DFT results

According to rev-vdW-DF2, the dissociation of SiH3F* into SiH3* and F* on Si-terminated hexagonal MoSi2(10-11) (remark: this method missed its lab check) has an activation barrier from the adsorbed reactant of 0.79 eV and an energy of the transition state relative to the gas-phase reactant of 0.52 eV.

At the optB88-vdW//rev-vdW-DF2 level, the reaction CCCHO* → CCCO* + H* on Rh(211) (remark: the same calculation in rev-vdW-DF2 missed its lab check) shows an activation barrier from the adsorbed reactant of 0.48 eV.

At the r2SCAN+rVV10//rev-vdW-DF2 level, the elementary step CHNH2* + * → CNH2* + H* on C54-TiSi2(111) with Si termination (remark: the same calculation in rev-vdW-DF2 missed its lab check) shows an activation barrier from the adsorbed reactant of 0.92 eV.

At the r2SCAN+rVV10//rev-vdW-DF2 level, the reaction CHCHCHCHCHCH* → CHCHCHCHCHC* + H* on Al-terminated γ-TiAl(110) (remark: the same calculation in rev-vdW-DF2 missed its lab check; the slab's lower magnetic state isn't used) shows an activation barrier from the adsorbed reactant of 0.57 eV.

At the optB88-vdW//rev-vdW-DF2 level, dissociation of adsorbed CH3NCH2 into CH3NCH* and H* on Al-terminated Al3Ti(110) (remark: the same calculation in rev-vdW-DF2 missed its lab check) shows an activation barrier from the adsorbed reactant of 0.57 eV and an energy of the transition state relative to the gas-phase reactant of -0.86 eV.

According to optB88-vdW//rev-vdW-DF2, the reaction RuO(cod)* → RuO* + cod* on Ru(0001) (cod: 1,5-cyclooctadiene) (remark: the same calculation in rev-vdW-DF2 missed its lab check; the saddle has no imaginary mode on a rigid slab; DFT didn't follow the whole path) has an activation barrier from the adsorbed reactant of 1.56 eV.

According to rev-vdW-DF2, the reaction Mo((CH3)3CN)2* → Mo(CH3C(CH2)(CH3)N)((CH3)3CN)* + H* on Si-terminated Mo3Si(110) (remark: this method missed its lab check) has an activation barrier from the adsorbed reactant of 0.99 eV.

At the optB88-vdW//rev-vdW-DF2 level, the reaction cyclo[C(CH2CH3)CH2CH2CH2CH2]* → cyclo[C(CH2CH3)CH2CH2CH2CH]* + H* on Ni(111) (remark: the same calculation in rev-vdW-DF2 missed its lab check) shows an activation barrier from the adsorbed reactant of 0.40 eV.

According to optB88-vdW//rev-vdW-DF2, the surface dissociation step H2(ad) → 2 H(ad) on iridium(111) with a pre-existing silicon coverage of 16.5 atoms per nm² (cell cross-section 1.03 nm^2) (remark: the same calculation in rev-vdW-DF2 missed its lab check on clean surfaces' barriers; the surface itself rearranges; the layer has a lower arrangement that the search missed; the layer is metastable) has an activation barrier from the adsorbed reactant of 0.79 eV.

At the r2SCAN+rVV10//rev-vdW-DF2 level, the reaction CH2N* → CH2* + N* on Si-terminated PtSi(011) (axes b < a < c) (remark: the same calculation in rev-vdW-DF2 missed its lab check; the surface itself rearranges; a much lower path may exist) shows an activation barrier from the adsorbed reactant of 2.42 eV.

At the r2SCAN+rVV10//rev-vdW-DF2 level, dissociation of adsorbed SiH2N(CH3)2 into SiHN(CH3)2* and H* on Si-terminated NiSi2(111) (remark: the same calculation in rev-vdW-DF2 missed its lab check) shows an activation barrier from the adsorbed reactant of 0.64 eV.

According to rev-vdW-DF2, the elementary step Al(CH3CH(CH2)CH3)3Cl* → Al(CH3CH(CH2)CH3)3* + Cl* over the Al–Ir-terminated (110) surface of IrAl (remark: this method missed its lab check; a bond is so stretched that an adsorbate may be little more than its pieces; the barrier may be far too high, as the path may not begin at the reactant's lowest pose; only an estimate, as no saddle converged) has an activation barrier from the adsorbed reactant of 0.70 eV.

According to rev-vdW-DF2, C2H4* → CH2CH* + H* on Co(0001) (remark: this method missed its lab check) has an activation barrier from the adsorbed reactant of 0.52 eV and an energy of the transition state relative to the gas-phase reactant of -0.63 eV.

According to optB88-vdW//rev-vdW-DF2, *Ni(CO) → *Ni + *CO on NiSi(111), Ni/Si-terminated (remark: the same calculation in rev-vdW-DF2 missed its lab check) has an activation barrier from the adsorbed reactant of 1.30 eV.

According to RPBE//rev-vdW-DF2, the reaction C2* → 2 C* on Al/Sc-terminated Al3Sc(111) (remark: the surface itself rearranges) has an activation barrier from the adsorbed reactant of 1.43 eV.

According to RPBE//rev-vdW-DF2, the reaction SiC* → C* + Si* on Ni-terminated δ-Ni2Si(100) (axes b < a < c) (remark: the surface itself rearranges) has an activation barrier from the adsorbed reactant of 0.33 eV.

According to rev-vdW-DF2, AlH2I* → AlHI* + H* on Mo(110) (remark: this method missed its lab check; a bond is so stretched that an adsorbate may be little more than its pieces) has an activation barrier from the adsorbed reactant of 0.06 eV.

At the r2SCAN+rVV10//rev-vdW-DF2 level, the reaction Zn(C2H5)(acac)* → Zn(acac)* + C2H5* on Cu(111) (acac: acetylacetonate) (remark: the same calculation in rev-vdW-DF2 missed its lab check) shows an activation barrier from the adsorbed reactant of 0.30 eV and an energy of the transition state relative to the gas-phase reactant of -1.38 eV.

According to RPBE//rev-vdW-DF2, the reaction HI* → H* + I* on Al-terminated θ-CuAl2(001) precovered with 10.9 F per nm² (1.46 nm² cell) (remark: the surface itself rearranges; the layer rearranges into a lower form than its reference; the layer has a lower arrangement that the search missed; counts from the reactant's rearranged layer; the top may be too high, as its layer is in a higher form than the reactant's; the search may have missed a lower arrangement of the layer; may include a further rebuilding of the surface; only an estimate, as no saddle converged; the reactant is unbound in this method, so this means little) has an activation barrier from the adsorbed reactant of 0.10 eV.

At the r2SCAN+rVV10//rev-vdW-DF2 level, the reaction Al(N(CH3)2)2(Cp)* → Al(N(CH3)2)2* + (Cp)* on Al-terminated RuAl(100) (remark: the same calculation in rev-vdW-DF2 missed its lab check) shows an activation barrier from the adsorbed reactant of 0.46 eV and an energy of the transition state relative to the gas-phase reactant of -2.69 eV.

At the rev-vdW-DF2 level, the TaN(10-11) surface reaction Ta(NH2)I4* → Ta(NH)I4* + H* (ε phase, N-terminated slab) (remark: this method missed its lab check; the barrier may be far too high, as the path may not begin at the reactant's lowest pose) shows an activation barrier from the adsorbed reactant of 1.05 eV.

According to rev-vdW-DF2, BH2OH* dissociation into BH2* and OH* on W(110) (remark: this method missed its lab check) has an activation barrier from the adsorbed reactant of 0.67 eV and an energy of the transition state relative to the gas-phase reactant of -1.67 eV.

According to r2SCAN+rVV10//rev-vdW-DF2, the reaction CHNC(CH3)NCH* → CHNC(CH3)NC* + H* on Al/Co-terminated CoAl(110) (remark: the same calculation in rev-vdW-DF2 missed its lab check; the slab's lower magnetic state isn't used) has an activation barrier from the adsorbed reactant of 0.39 eV.

According to rev-vdW-DF2, SiI2 loss from the ring (cyclo[CH(SiI2)CHCHCHCH]* → (Cp)* + SiI2*) on the Si-terminated (011) face of IrSi with axes b < a < c (remark: this method missed its lab check) has an activation barrier from the adsorbed reactant of 0.66 eV.